First-principles data

| crystal | system | method | remark | Ga 1s XPS binding energy shift (initial-state approximation) referenced to the mean of all Ga sites in the defect-free film [eV] | defect-induced initial-state shift in the Ga 1s binding energy of the same atom [eV] |
|---|---|---|---|---|---|
| amorphous InGaZnO4 generated with a cooling rate of 3 K/ps | Ga atom (neighbours O at 1.87, 1.90 and 1.92 Å; H at 1.53 Å; nearest metal Ga at 2.96 Å; 1.53 Å from the defect) at an O vacancy holding one H (charge -1; as H on metal; the missing O was bonded to 3 Ga; nearest metals Ga at 1.9 Å, Ga at 2.4 Å, Ga at 2.5 Å, Ga at 2.7 Å and Zn at 3.4 Å) | r2SCAN | not checked against measurements; a learned potential made the glass; it may ionize in a larger cell; metals trap two of the electrons, and in HSE06 such forms are almost never as stable as charge +1; without the cell's charged background, about 0.2 eV higher per unit of positive charge; with the core hole its sign may differ | 0.23 | -0.09 |